Calculated properties

- LuHBr2 (space group P21/m): r2SCAN+rVV10 formation energy -1.6 eV/atom